Computed values

ReB4 (#194) | r²SCAN | net moment: 0.00 μB per atom
TlPtKH6 (#216) | r2SCAN with spin-orbit coupling | spin splitting at the valence edge in r2SCAN: 234 meV | spin splitting at the conduction edge in r2SCAN: 8 meV | Rashba coefficient of the conduction edge in r2SCAN: 0.24 eV Å | share of the conduction edge's spins on one axis in r2SCAN: 50 % | overall share of the conduction edge's spins on one axis in r2SCAN: 33 %